Relaxed structures from a DFT study of these cases:
- an O vacancy with added H near the interface of amorphous HfO2 on amorphous SiO2
- an O vacancy near the interface of amorphous HfO2 on amorphous SiO2

They can include metastable forms and reference structures, such as a clean host or a free molecule. Learned potentials proposed many of the starting structures, and made any amorphous part.

A periodic cell (HHf40O149Si35, charge +1), relaxed in r2SCAN:
225
Lattice="11 0 0 0 11 0 0 0 24.3671" pbc="T T T"
O 7.051 3.662 0.122
Si 8.021 2.351 0.221
Hf 8.031 7.36 0.191
Hf 3.341 10.774 0.214
O 1.228 3.28 0.578
O 0.903 8.72 0.761
O 7.032 1.241 0.948
Hf 4.351 7.604 0.865
O 9.333 2.752 1.133
Hf 10.584 4.579 1.154
O 1.678 0.319 1.337
O 6.252 8.057 1.263
O 8.715 5.78 1.471
O 8.998 8.676 1.498
Hf 7.248 10.074 1.522
Hf 10.856 10.476 1.525
O 3.541 9.326 1.823
O 4.024 0.919 1.859
O 8.98 0.121 2.07
Hf 2.313 2.161 2.067
O 0.629 5.844 2.288
O 3.404 6.727 2.415
O 4.144 3.397 2.508
Hf 5.671 1.962 2.667
O 7.367 3.028 2.984
O 5.842 10.828 2.955
O 0.089 1.221 3.062
Hf 1.555 7.622 3.145
O 0.165 9.169 3.108
Hf 9.209 1.859 3.193
Hf 7.891 4.989 3.184
O 9.777 4.105 3.266
O 1.416 3.4 3.385
O 7.513 9.191 3.416
Hf 9.296 8.352 3.513
Hf 3.718 10.47 3.469
Hf 4.014 5.151 3.614
O 5.97 5.561 3.575
O 2.568 1.049 3.93
Hf 0.367 4.929 4.329
O 8.321 6.685 4.33
O 10.883 7.07 4.407
O 2.771 8.742 4.361
O 8.194 0.596 4.497
O 2.159 5.963 4.543
O 5.438 1.708 4.625
Hf 6.635 10.181 4.934
Hf 1.093 1.889 5.045
O 9.974 2.322 5.246
O 4.629 10.247 5.23
O 3.912 3.927 5.275
O 7.552 4.443 5.427
O 4.43 6.352 5.473
O 6.104 8.238 5.495
O 9.312 9.104 5.487
Hf 6.496 6.282 5.663
O 1.296 3.827 5.806
O 0.286 0.168 6.014
O 10.167 5.221 6.056
Hf 4.042 8.428 6.077
Hf 9.2 0.34 6.231
Hf 9.865 7.237 6.231
Hf 4.475 2.239 6.264
Hf 8.946 3.628 6.541
Hf 2.76 5.191 6.483
O 2.486 1.662 6.61
O 7.288 10.646 6.824
O 8.041 6.806 7.009
O 0.486 7.982 7.139
O 8.287 1.86 7.171
O 2.696 9.69 7.227
O 3.209 7.003 7.451
O 4.795 0.635 7.57
O 5.883 2.934 7.577
Hf 0.749 9.956 7.565
O 3.429 3.755 7.876
O 5.009 8.87 7.882
O 1.272 5.434 7.977
O 5.817 5.824 7.952
O 0.099 2.892 8.142
O 9.872 10.663 8.186
Hf 6.67 1.07 8.282
Hf 2.015 2.379 8.455
O 8.764 4.234 8.509
Hf 1.705 7.287 8.818
Hf 7.779 6.108 8.881
Hf 3.881 10.369 8.889
O 1.751 0.281 8.97
Hf 5.038 4.035 9.233
Hf 10.841 4.588 9.2
O 9.795 6.481 9.166
Hf 4.846 7.372 9.188
O 0.48 8.838 9.513
O 8.313 1.444 9.649
O 3.135 8.481 9.617
O 6.882 7.672 9.701
O 6.091 10.531 9.687
H 1.311 0.296 9.862
O 3.708 5.792 9.864
O 5.994 2.354 10.062
Hf 9.491 10.953 10.13
O 6.777 4.823 10.179
O 1.466 3.559 10.278
O 1.024 6.198 10.49
Hf 7.943 3.197 10.568
O 8.937 9.052 10.578
Hf 10.421 7.642 10.84
O 0.035 0.834 10.867
O 9.91 3.712 10.876
Hf 6.912 9.258 11.016
O 4.057 3.694 11.127
O 5.027 8.249 11.168
O 3.771 10.594 11.154
Hf 4.268 1.7 11.322
Hf 2.595 5.058 11.463
Hf 0.339 2.591 11.809
O 9.073 6.512 11.905
O 7.899 10.92 11.857
Si 4.144 9.299 12.061
O 2.412 1.839 12.274
O 7.983 2.491 12.384
O 0.379 7.992 12.514
O 5.681 1.291 12.628
Si 7.27 1.106 12.832
O 1.027 4.271 12.934
O 7.32 8.115 12.903
O 3.418 5.934 13.023
O 3.021 8.704 13.034
O 5.435 9.708 13.063
Si 8.471 6.99 13.302
O 0.316 1.808 13.643
Si 1.867 1.396 13.775
Si 6.209 8.628 14.032
O 2.02 10.836 13.988
Si 0.112 7.632 14.059
O 9.641 4.158 14.243
O 7.726 5.865 14.184
O 5.32 7.345 14.322
O 9.505 7.796 14.265
O 7.638 0.758 14.368
Si 0.235 4.56 14.376
Si 4.295 6.064 14.362
Si 2.377 9.343 14.391
O 0.469 6.141 14.531
O 5.066 4.647 14.579
O 2.768 2.18 14.842
O 1.049 8.615 14.926
Si 8.411 4.746 15.151
O 7.057 9.335 15.2
O 3.485 9.331 15.567
O 7.214 3.793 15.722
Si 7.687 10.803 15.653
O 0.693 3.88 15.762
O 3.482 6.334 15.75
Si 5.597 3.935 15.947
O 4.905 2.494 16.235
Si 3.36 2.024 16.343
O 9.172 10.85 16.32
O 9.15 5.422 16.416
O 6.711 0.291 16.836
O 0.247 1.453 16.816
O 3.077 0.529 16.86
Si 0.849 2.961 17.082
Si 3.373 9.967 17.061
O 5.101 4.867 17.196
Si 4.236 6.253 17.194
O 2.453 2.934 17.333
O 5.346 7.416 17.396
Si 9.986 0.659 17.483
O 4.734 9.903 17.856
Si 8.939 5.734 17.984
O 2.361 9.087 17.961
Si 6.188 10.464 18.113
O 7.656 6.634 18.176
O 9.105 1.811 18.25
O 0.106 3.494 18.427
O 3.147 6.522 18.36
O 7.062 9.135 18.444
O 10.222 6.527 18.54
Si 6.479 7.62 18.54
O 10.434 10.633 18.659
O 8.666 4.359 18.784
Si 9.649 3.119 19.063
Si 2.614 7.905 19.061
O 6.114 0.431 19.375
O 1.234 7.603 19.779
Si 10.691 7.23 19.91
O 5.939 7.239 20.023
Si 9.924 10.212 20.148
O 3.644 8.403 20.225
O 9.881 8.6 20.229
O 8.457 10.798 20.446
Si 7.054 0.549 20.662
O 9.673 2.892 20.683
O 7.209 2.126 20.892
O 10.497 6.179 21.135
Si 4.748 7.569 21.078
O 10.901 10.854 21.274
O 4.001 6.245 21.645
Si 8.387 2.884 21.682
O 6.31 10.896 21.927
O 7.846 4.352 22.083
O 5.424 8.444 22.29
Si 0.397 0.321 22.732
O 0.964 1.857 22.653
O 2.598 4.107 22.749
O 5.219 4.203 22.7
Si 10.642 6.572 22.7
O 0.985 7.531 22.742
Si 3.891 5.133 22.842
Si 6.157 9.72 22.991
O 8.602 2.059 23.085
O 1.7 10.28 23.07
Si 6.694 4.62 23.209
O 9.388 7.431 23.176
Si 1.977 2.811 23.511
O 10.755 5.304 23.714
O 6.737 6.145 23.665
Si 1.584 8.676 23.671
O 3.197 8.614 23.845
O 7.515 9.351 23.805
O 10.441 0.016 23.974
O 3.118 1.818 24.104
O 3.908 5.929 24.241
O 5.277 10.304 24.24

A periodic cell (HHf40O149Si35, charge +1), relaxed in r2SCAN:
225
Lattice="11 0 0 0 11 0 0 0 24.3671" pbc="T T T"
O 7.042 3.69 0.061
Si 8.002 2.374 0.173
Hf 8.053 7.367 0.152
Hf 3.347 10.774 0.21
O 1.215 3.277 0.562
O 0.869 8.731 0.66
O 7.037 1.263 0.924
Hf 4.359 7.61 0.881
O 9.317 2.798 1.072
Hf 10.603 4.604 1.143
O 6.271 8.031 1.232
O 1.681 0.28 1.297
O 9.043 8.702 1.441
Hf 10.852 10.44 1.436
O 8.72 5.808 1.458
Hf 7.271 10.09 1.486
O 3.515 9.313 1.839
O 4.021 0.917 1.851
O 9.013 0.144 2.016
Hf 2.271 2.13 2.054
O 0.633 5.885 2.286
O 3.433 6.721 2.437
O 4.167 3.394 2.504
Hf 5.674 1.968 2.672
O 0.157 1.389 2.916
O 5.864 10.826 2.932
O 7.385 3.035 2.955
Hf 9.241 1.893 3.109
O 0.194 9.168 3.055
O 9.806 4.128 3.233
Hf 7.896 4.994 3.158
Hf 1.613 7.643 3.172
O 7.545 9.163 3.337
O 1.514 3.478 3.393
Hf 9.335 8.321 3.453
Hf 3.745 10.474 3.474
Hf 4.009 5.114 3.631
O 5.976 5.542 3.581
O 2.573 1.043 3.903
Hf 0.376 4.998 4.322
O 8.351 6.668 4.319
O 8.193 0.619 4.406
O 10.922 7.116 4.434
O 2.792 8.757 4.382
O 5.413 1.72 4.625
O 2.191 5.996 4.566
Hf 6.694 10.134 4.873
Hf 1.147 2.001 4.983
O 9.991 2.337 5.198
O 4.706 10.196 5.196
O 3.894 3.915 5.295
O 7.563 4.415 5.417
O 9.277 9.109 5.399
O 4.482 6.305 5.537
O 6.181 8.198 5.457
O 0.32 0.19 5.69
Hf 6.542 6.249 5.66
O 1.265 3.898 5.815
O 10.148 5.271 6.024
Hf 9.229 0.392 6.112
Hf 4.128 8.369 6.067
Hf 9.841 7.288 6.237
Hf 4.494 2.251 6.298
Hf 8.983 3.631 6.519
Hf 2.759 5.18 6.541
O 2.487 1.702 6.56
O 7.334 10.64 6.763
O 8.047 6.771 7.049
O 2.817 9.623 7.102
O 8.342 1.849 7.179
O 0.431 8.127 7.168
Hf 0.936 10.142 7.228
O 3.169 7.005 7.473
O 4.795 0.611 7.556
O 5.918 2.876 7.657
O 3.432 3.727 7.913
O 5.038 8.804 7.868
O 10.035 10.648 7.894
O 1.22 5.52 7.969
O 0.146 2.891 8.142
O 5.811 5.777 8.054
Hf 6.718 0.942 8.259
Hf 2.013 2.259 8.517
O 8.835 4.22 8.465
O 1.794 0.259 8.729
Hf 1.607 7.402 8.773
Hf 3.819 10.369 8.847
Hf 7.768 6.032 8.94
Hf 10.861 4.586 9.193
O 9.784 6.483 9.216
Hf 4.843 7.383 9.239
Hf 5.07 4.006 9.269
O 3.09 8.506 9.598
O 6.02 10.465 9.607
O 8.375 1.082 9.69
O 0.327 8.961 9.652
O 6.883 7.605 9.774
O 3.785 5.778 9.928
Hf 9.987 10.71 9.861
O 5.958 2.201 10.161
O 6.879 4.611 10.163
O 1.455 3.607 10.305
Hf 8 2.924 10.528
O 1.043 6.272 10.469
O 8.952 9.209 10.725
O 10.99 0.947 10.918
O 9.862 3.698 10.87
Hf 10.355 7.61 10.898
Hf 6.922 9.334 10.98
O 4.027 3.677 11.136
Hf 4.173 1.699 11.243
O 5.017 8.336 11.222
O 3.793 10.636 11.201
Hf 2.588 5.112 11.465
Hf 0.321 2.641 11.828
O 8.901 6.591 11.889
Si 4.083 9.327 12.126
O 7.306 10.901 12.157
O 2.396 1.862 12.289
O 7.914 2.445 12.418
O 0.324 7.826 12.57
O 1.005 4.353 12.964
O 7.189 8.189 12.956
O 2.857 8.7 12.961
Si 7.155 1.186 13.071
O 5.508 1.592 13.071
O 3.437 5.938 13.053
Si 8.331 7.042 13.31
O 5.161 9.751 13.315
O 0.312 1.891 13.692
Si 1.837 1.405 13.777
H 5.13 1.9 13.91
O 1.923 10.84 13.971
Si 0.009 7.589 14.124
Si 6.102 8.697 14.113
O 7.66 5.858 14.175
O 9.614 4.163 14.266
O 9.402 7.797 14.275
Si 2.254 9.332 14.344
Si 0.212 4.561 14.414
Si 4.287 6.067 14.41
O 5.301 7.351 14.435
O 7.574 0.936 14.598
O 5.058 4.641 14.62
O 0.388 6.138 14.682
O 2.834 2.123 14.817
O 0.921 8.647 14.924
Si 8.387 4.778 15.153
O 7.002 9.428 15.244
O 3.363 9.292 15.516
O 0.693 3.84 15.776
O 7.212 3.814 15.761
O 3.458 6.285 15.801
Si 7.703 10.831 15.764
Si 5.599 3.93 15.982
O 4.952 2.438 16.165
Si 3.394 1.986 16.334
O 9.241 10.822 16.29
O 9.117 5.488 16.403
O 0.325 1.404 16.828
O 3.115 0.505 16.87
O 6.857 0.291 17.05
Si 3.37 9.926 17.004
Si 0.895 2.926 17.087
Si 4.203 6.191 17.247
O 2.508 2.923 17.306
O 5.038 4.779 17.254
Si 10.044 0.62 17.469
O 5.355 7.306 17.461
O 4.806 9.814 17.643
Si 8.968 5.721 17.988
O 2.389 9.086 17.967
O 9.171 1.782 18.222
Si 6.179 10.374 18.18
O 7.671 6.566 18.284
O 0.181 3.445 18.449
O 3.111 6.497 18.4
O 10.254 6.525 18.524
O 7.031 9.045 18.54
Si 6.469 7.525 18.617
O 10.44 10.578 18.644
O 8.737 4.317 18.742
Si 9.706 3.08 19.05
Si 2.614 7.909 19.072
O 5.958 0.267 19.486
O 1.226 7.655 19.791
Si 10.693 7.232 19.903
O 5.916 7.14 20.09
Si 9.896 10.191 20.13
O 3.67 8.42 20.205
O 9.85 8.58 20.233
O 8.415 10.773 20.392
Si 7.015 0.519 20.668
O 9.685 2.854 20.667
O 7.208 2.106 20.788
O 10.51 6.167 21.117
Si 4.731 7.575 21.105
O 10.877 10.863 21.234
Si 8.367 2.858 21.622
O 3.93 6.299 21.694
O 7.828 4.332 22
O 6.348 10.97 22.02
O 5.424 8.496 22.269
O 0.982 1.866 22.61
O 5.213 4.241 22.643
Si 0.415 0.329 22.676
Si 10.673 6.58 22.677
O 1.032 7.518 22.682
O 2.597 4.121 22.762
Si 3.882 5.151 22.857
O 8.555 2.047 23.034
Si 6.165 9.736 23.011
O 1.721 10.287 23.001
Si 6.7 4.639 23.137
O 9.432 7.457 23.154
Si 1.975 2.812 23.5
O 6.785 6.169 23.568
Si 1.603 8.684 23.604
O 10.777 5.323 23.702
O 3.211 8.626 23.839
O 7.535 9.352 23.789
O 10.45 0.037 23.913
O 3.11 1.814 24.096
O 3.943 5.923 24.269
O 5.3 10.28 24.29

A periodic cell (HHf40O149Si35, charge +1), relaxed in r2SCAN:
225
Lattice="11 0 0 0 11 0 0 0 24.3671" pbc="T T T"
O 7.063 3.696 0.082
Si 8.028 2.383 0.178
Hf 8.056 7.375 0.163
Hf 3.343 10.778 0.2
O 1.226 3.288 0.56
O 0.871 8.731 0.635
O 7.057 1.265 0.915
Hf 4.369 7.623 0.87
O 9.341 2.802 1.083
Hf 10.614 4.616 1.141
O 6.279 8.049 1.244
O 1.669 0.294 1.287
O 9.057 8.714 1.444
Hf 10.853 10.425 1.404
O 8.733 5.816 1.46
Hf 7.285 10.1 1.489
O 4.022 0.924 1.842
O 3.508 9.322 1.827
O 9.036 0.155 2.019
Hf 2.272 2.138 2.055
O 0.645 5.898 2.284
O 3.445 6.732 2.428
O 4.182 3.407 2.488
Hf 5.686 1.98 2.64
O 0.181 1.427 2.946
O 5.878 10.837 2.918
O 7.401 3.04 2.953
O 0.212 9.177 3.042
Hf 9.258 1.903 3.119
O 9.821 4.139 3.239
Hf 7.908 5 3.161
Hf 1.629 7.652 3.164
O 7.567 9.186 3.345
O 1.542 3.502 3.395
Hf 9.354 8.339 3.461
Hf 3.759 10.487 3.461
Hf 4.018 5.123 3.619
O 5.987 5.552 3.577
O 2.586 1.052 3.906
Hf 0.39 5.013 4.32
O 8.366 6.684 4.317
O 8.21 0.63 4.419
O 10.937 7.131 4.436
O 2.815 8.765 4.364
O 5.423 1.731 4.59
O 2.206 6.012 4.565
Hf 6.709 10.154 4.88
Hf 1.149 2.011 4.981
O 9.994 2.352 5.215
O 4.722 10.21 5.181
O 3.897 3.931 5.284
O 7.581 4.434 5.406
O 6.194 8.212 5.445
O 9.301 9.121 5.408
O 4.497 6.314 5.538
O 0.321 0.207 5.713
Hf 6.556 6.267 5.654
O 1.275 3.912 5.816
O 10.164 5.284 6.028
Hf 4.138 8.381 6.045
Hf 9.23 0.412 6.137
Hf 9.854 7.298 6.239
Hf 4.5 2.259 6.254
Hf 8.991 3.653 6.522
Hf 2.767 5.192 6.54
O 2.5 1.717 6.552
O 7.343 10.658 6.781
O 2.825 9.664 7.037
O 8.058 6.789 7.053
O 8.339 1.874 7.2
O 0.447 8.113 7.184
Hf 0.931 10.132 7.236
O 4.837 0.622 7.509
O 3.172 7.027 7.466
O 5.929 2.912 7.577
O 5.057 8.832 7.842
O 3.442 3.736 7.911
O 10.032 10.646 7.913
O 1.244 5.512 7.999
O 5.824 5.797 8.046
O 0.144 2.893 8.134
Hf 6.708 1.008 8.269
Hf 2.018 2.265 8.502
O 8.841 4.247 8.465
O 1.797 0.262 8.707
Hf 1.615 7.395 8.796
Hf 3.819 10.409 8.768
Hf 7.789 6.074 8.956
Hf 5.114 4.046 9.21
Hf 10.862 4.576 9.2
O 9.804 6.485 9.227
Hf 4.834 7.41 9.211
O 3.093 8.554 9.558
O 8.361 1.075 9.701
O 0.344 8.962 9.665
O 6.852 7.634 9.775
O 5.848 10.534 9.765
O 3.772 5.806 9.91
Hf 9.93 10.707 9.874
O 6.011 2.27 10.026
O 6.901 4.661 10.173
O 1.479 3.582 10.292
Hf 8.004 2.948 10.542
O 1.058 6.287 10.519
O 8.908 9.142 10.637
O 0.042 0.882 10.909
O 9.895 3.661 10.864
Hf 10.369 7.627 10.912
Hf 6.895 9.338 11.037
O 4.076 3.673 11.07
O 4.963 8.297 11.239
Hf 4.279 1.735 11.293
Hf 2.606 5.082 11.444
O 3.482 10.497 11.41
H 2.522 10.617 11.512
Hf 0.35 2.591 11.821
O 8.96 6.555 11.92
O 7.559 10.798 12.192
O 2.435 1.835 12.287
Si 4.063 9.155 12.26
O 7.885 2.406 12.387
O 0.275 8.019 12.596
O 5.513 1.363 12.755
O 1.018 4.316 12.935
O 7.194 8.127 12.949
Si 7.094 1.115 12.992
O 3.468 5.885 13.03
O 2.88 8.541 13.142
Si 8.349 6.998 13.326
O 5.214 9.698 13.289
O 0.343 1.837 13.674
Si 1.875 1.373 13.783
O 1.963 10.78 13.879
Si 10.986 7.644 14.134
Si 6.143 8.648 14.132
O 9.622 4.153 14.24
O 7.661 5.824 14.185
O 9.379 7.779 14.316
Si 0.216 4.575 14.371
Si 4.293 6.026 14.405
O 5.301 7.325 14.433
Si 2.24 9.313 14.447
O 7.456 0.933 14.556
O 5.06 4.61 14.628
O 0.405 6.161 14.567
O 2.803 2.071 14.875
O 0.887 8.66 15.011
Si 8.392 4.735 15.154
O 7.015 9.405 15.251
O 3.35 9.346 15.607
O 0.704 3.885 15.743
Si 7.644 10.866 15.734
O 7.216 3.785 15.773
O 3.448 6.279 15.782
Si 5.599 3.903 15.995
O 4.924 2.451 16.277
O 9.181 10.892 16.271
Si 3.376 1.998 16.387
O 9.148 5.435 16.398
O 0.273 1.459 16.805
O 6.777 0.296 17.016
O 3.068 0.536 16.978
Si 0.865 2.973 17.064
Si 3.333 9.964 17.106
O 5.073 4.823 17.242
Si 4.208 6.209 17.227
O 2.469 2.962 17.318
O 5.327 7.362 17.428
Si 9.996 0.672 17.45
O 4.751 9.839 17.779
Si 8.948 5.734 17.969
O 2.338 9.092 18.023
O 9.129 1.824 18.227
O 7.65 6.607 18.176
Si 6.163 10.406 18.197
O 0.128 3.507 18.41
O 3.117 6.503 18.384
O 10.224 6.545 18.517
O 7.03 9.078 18.526
Si 6.46 7.559 18.571
O 10.41 10.618 18.612
O 8.688 4.362 18.772
Si 9.674 3.125 19.045
Si 2.605 7.89 19.091
O 5.994 0.319 19.494
O 1.229 7.589 19.811
Si 10.678 7.233 19.899
O 5.927 7.155 20.05
Si 9.909 10.218 20.108
O 3.66 8.403 20.224
O 9.875 8.608 20.214
O 8.436 10.796 20.415
Si 7.039 0.548 20.684
O 9.694 2.893 20.662
O 7.223 2.134 20.818
O 10.464 6.178 21.117
Si 4.754 7.571 21.09
O 10.91 10.885 21.201
Si 8.389 2.89 21.634
O 3.976 6.284 21.686
O 7.844 4.359 22.025
O 6.362 10.983 22.027
O 5.451 8.496 22.252
O 0.987 1.876 22.609
Si 0.425 0.337 22.655
O 5.227 4.23 22.673
Si 10.663 6.588 22.673
O 1.029 7.518 22.663
O 2.609 4.127 22.759
Si 3.899 5.151 22.859
O 8.592 2.074 23.041
Si 6.173 9.742 23.006
O 1.729 10.292 22.987
Si 6.71 4.646 23.16
O 9.433 7.47 23.166
Si 1.983 2.82 23.497
O 6.778 6.176 23.596
Si 1.609 8.684 23.581
O 10.777 5.331 23.698
O 3.215 8.626 23.823
O 7.539 9.361 23.796
O 10.452 0.03 23.883
O 3.116 1.817 24.089
O 3.945 5.934 24.265
O 5.293 10.278 24.277

A periodic cell (HHf40O149Si35, charge +1), relaxed in r2SCAN:
225
Lattice="11 0 0 0 11 0 0 0 24.3671" pbc="T T T"
O 7.008 3.713 0.085
Si 7.955 2.39 0.204
Hf 8.035 7.384 0.163
Hf 3.325 10.803 0.207
O 1.206 3.275 0.572
O 0.868 8.722 0.714
Hf 4.343 7.634 0.871
O 6.972 1.292 0.956
O 9.281 2.803 1.092
Hf 10.564 4.609 1.135
O 1.646 0.304 1.276
O 6.254 8.052 1.254
O 8.704 5.819 1.46
O 9 8.727 1.462
Hf 7.213 10.102 1.504
Hf 10.809 10.481 1.458
O 3.483 9.329 1.838
O 3.964 0.946 1.875
O 8.951 0.164 2.015
Hf 2.208 2.125 2.087
O 0.641 5.854 2.265
O 3.404 6.738 2.412
O 4.129 3.416 2.539
Hf 5.634 1.998 2.688
O 0.095 1.311 2.92
O 5.789 10.845 2.946
O 7.341 3.073 2.978
Hf 9.204 1.911 3.129
Hf 1.558 7.658 3.111
O 0.168 9.216 3.068
O 9.772 4.141 3.235
Hf 7.878 5.036 3.191
O 1.426 3.413 3.427
O 7.494 9.226 3.383
Hf 9.29 8.398 3.47
Hf 3.682 10.48 3.478
Hf 4.008 5.17 3.623
O 5.961 5.598 3.595
O 2.491 1.015 3.933
Hf 0.375 4.963 4.306
O 8.332 6.74 4.313
O 8.175 0.643 4.424
O 10.894 7.119 4.353
O 2.769 8.739 4.37
O 2.159 5.979 4.539
O 5.427 1.716 4.657
Hf 6.591 10.225 4.893
Hf 1.107 1.941 5.087
O 9.984 2.347 5.19
O 3.943 3.951 5.312
O 4.585 10.287 5.26
O 7.564 4.501 5.431
O 9.314 9.178 5.423
O 4.406 6.397 5.472
O 6.081 8.287 5.505
Hf 6.48 6.327 5.698
O 1.291 3.865 5.827
O 10.176 5.278 6.004
O 0.264 0.244 6.074
Hf 9.18 0.375 6.137
Hf 4.023 8.445 6.075
Hf 9.863 7.298 6.164
Hf 4.501 2.279 6.317
Hf 8.979 3.676 6.515
Hf 2.756 5.212 6.499
O 2.533 1.698 6.596
O 7.249 10.731 6.733
O 8.079 6.889 6.993
O 8.303 1.901 7.118
O 0.402 8.043 7.173
O 2.576 9.622 7.195
O 3.218 7.025 7.485
O 5.889 2.981 7.636
Hf 0.645 10.047 7.663
O 4.824 0.669 7.761
O 5.838 5.965 7.848
O 3.403 3.783 7.886
O 4.949 8.979 7.944
O 1.232 5.495 7.965
O 0.094 2.942 8.145
O 9.715 10.638 8.156
Hf 6.773 1.092 8.271
O 8.798 4.317 8.441
Hf 1.986 2.346 8.481
Hf 7.768 6.128 8.832
Hf 1.653 7.351 8.781
Hf 3.622 10.393 8.795
O 1.706 0.349 8.897
Hf 10.828 4.629 9.205
Hf 4.846 7.403 9.171
Hf 4.951 3.966 9.291
O 9.76 6.497 9.288
O 8.4 1.69 9.625
O 0.434 8.877 9.559
O 7.068 10.483 9.572
O 6.905 7.659 9.739
O 3.098 8.492 9.657
O 3.767 5.781 9.89
Hf 9.182 10.922 10.044
O 5.948 2.288 10.148
O 6.717 4.827 10.102
O 1.435 3.59 10.32
H 0.687 0.412 10.486
O 1.056 6.232 10.467
Hf 7.868 3.263 10.669
O 8.999 9.049 10.836
O 10.877 0.823 10.858
O 9.857 3.768 10.908
Hf 10.451 7.628 10.925
O 4.044 10.634 10.984
O 5.062 8.25 11.145
Hf 6.992 9.203 11.114
O 4.035 3.744 11.284
Hf 4.21 1.763 11.392
Hf 2.599 5.141 11.478
Hf 0.285 2.691 11.825
O 9.113 6.504 12.024
Si 4.21 9.348 11.988
O 7.816 10.988 11.987
O 2.299 1.704 12.256
O 7.851 2.571 12.481
O 0.479 7.857 12.586
O 5.57 1.345 12.75
Si 7.17 1.165 12.932
O 2.994 8.912 12.915
O 1.011 4.28 12.962
O 7.365 8.131 13.01
O 5.48 9.712 13.028
O 3.37 6.041 13.055
Si 8.518 7.01 13.41
O 0.217 1.873 13.64
Si 1.738 1.361 13.782
Si 0.173 7.557 14.132
Si 6.205 8.666 14.076
O 1.725 10.806 14.073
O 9.609 4.143 14.254
O 7.737 5.91 14.29
O 5.294 7.395 14.341
O 9.576 7.814 14.346
Si 2.357 9.376 14.347
Si 0.207 4.509 14.421
Si 4.274 6.112 14.382
O 7.543 0.86 14.477
O 5.046 4.691 14.564
O 0.455 6.071 14.649
O 2.714 2.111 14.81
O 1.176 8.491 14.97
Si 8.4 4.728 15.191
O 7.006 9.407 15.253
O 3.536 9.43 15.451
O 7.182 3.787 15.723
Si 7.674 10.859 15.715
O 0.655 3.795 15.784
O 3.472 6.356 15.777
Si 5.566 3.932 15.915
O 4.886 2.475 16.141
Si 3.349 2.001 16.303
O 9.196 10.87 16.29
O 9.165 5.346 16.467
O 3.095 0.526 16.878
O 0.29 1.399 16.868
O 6.797 0.324 16.981
Si 3.41 9.961 16.989
Si 0.867 2.916 17.119
O 5.051 4.815 17.19
Si 4.217 6.218 17.221
O 2.478 2.929 17.307
O 5.346 7.356 17.438
Si 9.993 0.635 17.492
O 4.789 9.854 17.737
O 2.408 9.046 17.863
Si 8.954 5.703 18.023
O 7.651 6.577 18.204
Si 6.198 10.417 18.163
O 9.133 1.802 18.26
O 3.121 6.487 18.38
O 0.147 3.455 18.472
O 10.225 6.54 18.538
O 7.064 9.082 18.487
Si 6.48 7.567 18.577
O 10.379 10.577 18.655
O 8.711 4.343 18.85
Si 2.616 7.911 19.02
Si 9.682 3.09 19.099
O 6.013 0.315 19.468
O 1.221 7.684 19.739
Si 10.695 7.248 19.905
O 5.934 7.197 20.06
O 3.659 8.426 20.165
Si 9.883 10.197 20.158
O 9.85 8.587 20.264
O 8.411 10.775 20.467
Si 7.015 0.542 20.694
O 9.684 2.845 20.715
O 7.201 2.128 20.822
O 10.53 6.182 21.119
Si 4.727 7.596 21.071
O 10.887 10.875 21.237
Si 8.359 2.87 21.663
O 3.939 6.307 21.659
O 7.833 4.35 22.039
O 6.3 10.989 22.023
O 5.398 8.513 22.254
O 0.957 1.878 22.63
O 5.205 4.26 22.641
Si 0.394 0.34 22.692
Si 10.662 6.588 22.683
O 1.013 7.536 22.709
O 2.586 4.137 22.766
Si 3.872 5.172 22.838
Si 6.138 9.748 23.01
O 1.693 10.296 23.033
O 8.517 2.05 23.072
Si 6.683 4.66 23.155
O 9.415 7.454 23.165
Si 1.969 2.822 23.504
O 6.76 6.191 23.584
Si 1.582 8.695 23.641
O 10.761 5.32 23.696
O 3.194 8.647 23.841
O 7.508 9.364 23.792
O 10.418 0.033 23.916
O 3.116 1.814 24.058
O 3.929 5.957 24.243
O 5.279 10.28 24.303
